gaseous BMe2(OH), name: hydroxydimethylborane | binary-encounter-Bethe (BEB) theory on Hartree-Fock orbitals with an ωB97M-V threshold (remark: not checked against measurements) | Maxwellian electron-impact ionization rate coefficient at Te = 2 eV: 1e-16 m³/s | Maxwellian electron-impact ionization rate coefficient at Te = 3 eV: 1.1e-15 m³/s | Maxwellian electron-impact ionization rate coefficient at Te = 5 eV: 8.9e-15 m³/s | Maxwellian electron-impact ionization rate coefficient at Te = 10 eV: 5.5e-14 m³/s